Calculated properties

CHGNet 0.3.0 (machine-learned potential) gives body-centered cubic Ta a bulk modulus B_0 of 195 GPa. In experiments on it, the bulk modulus is 194 GPa (bcc, ultrasonic).